We ran r2SCAN meta-GGA on HgZn3SSe3 in Pm (remark: doubtful: it includes the strain energy of another functional's geometry) and found that its E_f is -0.7 eV/atom. When ordered SnS0.5Te0.5 in Pmc21 is calculated with optB88-vdW, the E_f is -0.5 eV/atom. When Sn2TeSe6 in C2/m is calculated with vdW-DF-C09, the E_f is -0.3 eV/atom. We ran r2SCAN+SOC on Al2In3N4As in R3m (remark: doubtful: it includes the strain energy of another functional's geometry) and found that its E_f is -0.4 eV/atom. When RhZr in Cmcm is calculated with r2SCAN meta-GGA, the E_f is -0.9 eV/atom. When Mg2Sc2Ag3Zn in P-4m2 is calculated with r2SCAN meta-GGA, the E_f is -0.3 eV/atom. When MnCaCsCl6 in C2 is calculated with r2SCAN+rVV10 (remark: doubtful: it includes the strain energy of another functional's geometry), the E_f is -2.1 eV/atom. When Ir4Sn3Pb in Imm2 is calculated with MACE-MPA-0 (machine-learned potential), the E_f is -0.1 eV/atom. When Nb4C2SiGe in P-6m2 is calculated with r2SCAN+D3(BJ), the E_f is -0.6 eV/atom. We ran RPA@r2SCAN on Mo3VN4 in P-6m2 and found that its E_f is -0.5 eV/atom. We ran AM05 on Al2GaRhSc3Ge2 in Amm2 (remark: doubtful: it includes the strain energy of another functional's geometry) and found that its E_f is -0.9 eV/atom. We ran SevenNet-0 (machine-learned potential) on Rb2PdO2 in Immm and found that its E_f is -1.0 eV/atom. When Zn6Ba5 in P-6m2 is calculated with r2SCAN meta-GGA, the E_f is -0.2 eV/atom. When Ga4Co4CaSr in F222 is calculated with DFT-LDA (remark: doubtful: it includes the strain energy of another functional's geometry), the E_f is -0.3 eV/atom. When ZrTi2Pd4Sb4 in I-42m is calculated with DFT-LDA (remark: doubtful: it includes the strain energy of another functional's geometry), the E_f is -0.6 eV/atom. When SnTiScN in P63mc is calculated with DFT-LDA (remark: doubtful: it includes the strain energy of another functional's geometry), the E_f is -1.6 eV/atom. We ran r2SCAN meta-GGA on Sr3SiS in Imma and found that its E_f is -1.1 eV/atom. When Ti3Mo5 in Im-3m is calculated with HSE06 hybrid DFT (remark: doubtful: it includes the strain energy of another functional's geometry), the E_f is 0.0 eV/atom. When Ga2Y2Mg in P4/mbm is calculated with r2SCAN+rVV10 (remark: doubtful: it includes the strain energy of another functional's geometry), the E_f is -0.7 eV/atom. We ran vdW-DF-cx on Sn7In2 in P-31m (remark: doubtful: it includes the strain energy of another functional's geometry) and found that its E_f is 0.0 eV/atom. We ran r2SCAN+SOC on GaZn8Au6 in R-3 and found that its E_f is -0.2 eV/atom. We ran MACE-MPA-0 (machine-learned potential) on La2Sr2O5 in Cmce and found that its E_f is -3.2 eV/atom. When Co2FeScSb2 in Pmn21 is calculated with r2SCAN meta-GGA, the E_f is -0.3 eV/atom. We ran HSE06 hybrid DFT on Rb2CdF2Cl2 in I4/mmm and found that its E_f is -2.2 eV/atom. When Co3Mo2Si4 in Imm2 is calculated with DFT-LDA (remark: doubtful: it includes the strain energy of another functional's geometry), the E_f is -0.4 eV/atom. We ran DFT (PBEsol) on CuAg9 in P4/m and found that its E_f is 0.0 eV/atom. We ran r2SCAN meta-GGA on Ni6Fe5Mn in P4/mmm (remark: doubtful: it includes the strain energy of another functional's geometry) and found that its E_f is -0.1 eV/atom. When In2CoNiSb2 in R3m is calculated with MACE-MPA-0 (machine-learned potential), the E_f is -0.1 eV/atom. We ran BEEF-vdW on BiSnNi in R-3m (remark: doubtful: it includes the strain energy of another functional's geometry) and found that its E_f is 0.0 eV/atom. When NbMoAs2 in Pc is calculated with DFT-LDA (remark: doubtful: it includes the strain energy of another functional's geometry), the E_f is -0.5 eV/atom. When Sc5P4O in I4 is calculated with DFT-LDA (remark: doubtful: it includes the strain energy of another functional's geometry), the E_f is -1.9 eV/atom. We ran SCAN on TiHfSr4O8 in Cmmm (remark: doubtful: it includes the strain energy of another functional's geometry) and found that its E_f is -3.5 eV/atom.